| formula | symmetry | case | method | result |
|---|---|---|---|---|
| AuMg2Pd9 | P4/mmm, tetragonal | neutral Mg-on-Pd antisite (site 1 of 4), 24-atom cell | DFT-HSE06 | electronic DOS in a window of about ±0.4 eV centered on the Fermi energy 0.548 states/eV per atom |
| Pt2Sn3 | P6_3/mmc, hexagonal | substitutional Rh impurity at the Pt site, 25% Rh | vdW-DF-cx | electronic DOS in a window of about ±0.4 eV centered on the Fermi energy 0.350 states/eV per atom |
| In2Rh3Y3 | P6_3/mcm, hexagonal | neutral In-on-Rh antisite, 32-atom cell | HSE12s | electronic DOS in a window of about ±0.4 eV centered on the Fermi energy 0.524 states/eV per atom |
| GdPt2Si2 | P4/nmm, tetragonal | - | optB88-vdW+U | electronic DOS in a window of about ±0.4 eV centered on the Fermi energy 0.448 states/eV per atom; spin polarization near the Fermi level -0.54 %; highest spin moment of any atom 6.907 μ_B |
| CoFe4Ni15 | P4/mmm, tetragonal | - | MS-PBEl | electronic DOS in a window of about ±0.4 eV centered on the Fermi energy 0.748 states/eV per atom; spin polarization near the Fermi level -61.62 %; highest spin moment of any atom 3.079 μ_B |
| C10CrTi8W | C2/m, monoclinic | - | r2SCAN+rVV10 | electronic DOS in a window of about ±0.4 eV centered on the Fermi energy 0.221 states/eV per atom; spin polarization near the Fermi level 9.70 %; highest spin moment of any atom 2.129 μ_B |
| Ag3Pt | Pm-3m, cubic | substitutional Ni impurity at the Pt site, 1 in 8 | DFT-r2SCAN | electronic DOS in a window of about ±0.4 eV centered on the Fermi energy 0.398 states/eV per atom |
| GaInZn | P4/nmm, tetragonal | - | DFT-r2SCAN | electronic DOS in a window of about ±0.4 eV centered on the Fermi energy 0.377 states/eV per atom |
| Sr2RuCoSi2 | P-4m2 | - | DFT-HSE06 | electronic DOS in a window of about ±0.4 eV centered on the Fermi energy 0.430 states/eV per atom |
| HfN4NbTa2 | P3m1, trigonal | - | MS-PBEl | electronic DOS in a window of about ±0.4 eV centered on the Fermi energy 0.225 states/eV per atom |
| WPt | Amm2 | Co substituting for Pt (next to 4 Pt and 8 W), 1 in 18 | DFT-HSE06 | electronic DOS in a window of about ±0.4 eV centered on the Fermi energy 0.405 states/eV per atom |
| Nb14MoRh | P4/mmm | neutral Nb vacancy (site 1 of 5), 32-atom cell | DFT-r2SCAN | electronic DOS in a window of about ±0.4 eV centered on the Fermi energy 1.081 states/eV per atom |
| CuGa3La2Zn4 | C222, orthorhombic | substitutional Li impurity at the Zn site (site 3 of 3), 1 in 12 | r2SCAN+D3(BJ)-ATM | electronic DOS in a window of about ±0.4 eV centered on the Fermi energy 0.420 states/eV per atom |
| BaLa2Mn2O7 | I4/mmm | neutral Ba-on-La antisite, 24-atom cell | AM05+U | electronic DOS in a window of about ±0.4 eV centered on the Fermi energy 0.091 states/eV per atom; spin polarization near the Fermi level 99.95 %; total spin magnetic moment of the cell 15 μ_B; highest spin moment of any atom 3.855 μ_B |
| Ag2LaZn | R-3m, rhombohedral | neutral Zn-on-La antisite, 32-atom cell | DFT-r2SCAN | electronic DOS in a window of about ±0.4 eV centered on the Fermi energy 0.563 states/eV per atom |
| GaPd2SiSr | P4/nmm, tetragonal | neutral Si-site vacancy, 40-atom cell | MS0 | electronic DOS in a window of about ±0.4 eV centered on the Fermi energy 0.495 states/eV per atom |
| TiV2 | Fd-3m, cubic | neutral vanadium-site vacancy, 24-atom cell | OFR2 | electronic DOS in a window of about ±0.4 eV centered on the Fermi energy 1.597 states/eV per atom |
| Al2Fe | Fd-3m, cubic | - | DFT (LDA) | electronic DOS in a window of about ±0.4 eV centered on the Fermi energy 0.646 states/eV per atom |
| GaMgPd4Y6 | I4/mmm, tetragonal | - | AM05 | electronic DOS in a window of about ±0.4 eV centered on the Fermi energy 0.706 states/eV per atom |
| In2RuY6 | P31m, trigonal | substitutional Sn impurity at the In site, 1 in 6 | r2SCAN+SOC | electronic DOS in a window of about ±0.4 eV centered on the Fermi energy 0.985 states/eV per atom |
| C2N4Nb3Zr3 | P4mm, tetragonal | - | DFT-r2SCAN | electronic DOS in a window of about ±0.4 eV centered on the Fermi energy 0.346 states/eV per atom |
| MAX-phase CGaV2 | - | substitutional Hg impurity at the Ga site, 1 in 8 | DFT-PBEsol | electronic DOS in a window of about ±0.4 eV centered on the Fermi energy 0.575 states/eV per atom |
| Cu8Mg3Zr | P3m1, trigonal | substitutional Zn impurity at the Cu site (site 1 of 4), 1 in 24 | HSE12s | electronic DOS in a window of about ±0.4 eV centered on the Fermi energy 0.357 states/eV per atom |
| Mo2S2Se4Ta | Cm, monoclinic | - | vdW-DF2 | electronic DOS in a window of about ±0.4 eV centered on the Fermi energy 0.385 states/eV per atom |
| Pt2Se6Ta | P-3m1, trigonal | - | r2SCAN+D3(BJ) | electronic DOS in a window of about ±0.4 eV centered on the Fermi energy 0.236 states/eV per atom |
| Bi3S3Se | P2_1/m, monoclinic | substitutional Sb impurity at the Se site, 1 in 4 | DFT-HSE06 | electronic DOS in a window of about ±0.4 eV centered on the Fermi energy 0.226 states/eV per atom |
| LaMg2Si2 | I4/mmm, tetragonal | neutral Mg-site vacancy, 25-atom cell | DFT-PBEsol | electronic DOS in a window of about ±0.4 eV centered on the Fermi energy 0.498 states/eV per atom |
| AlHfPt5 | P4/mmm, tetragonal | - | DFT (LDA) | electronic DOS in a window of about ±0.4 eV centered on the Fermi energy 0.363 states/eV per atom |
| IrNb4Ru5 | P-1, triclinic | - | DFT-r2SCAN | electronic DOS in a window of about ±0.4 eV centered on the Fermi energy 0.636 states/eV per atom |
| Cu2OTi4 | Fd-3m, cubic | - | optPBE-vdW | electronic DOS in a window of about ±0.4 eV centered on the Fermi energy 0.899 states/eV per atom; spin polarization near the Fermi level -4.19 %; highest spin moment of any atom 0.122 μ_B |
| TiCr6P4 | P-6m2 | - | DFT-PBEsol | electronic DOS in a window of about ±0.4 eV centered on the Fermi energy 1.039 states/eV per atom; Voigt–Reuss–Hill shear modulus 57.61 GPa; Young's modulus (Voigt–Reuss–Hill average) 159.9 GPa; c11 319.0 GPa; c12 270.3 GPa; c13 173.5 GPa |
| In2LaPd3 | P6_3/mmc, hexagonal | substitutional Cd impurity at the In site, 25% Cd | DFT-r2SCAN | electronic DOS in a window of about ±0.4 eV centered on the Fermi energy 0.490 states/eV per atom |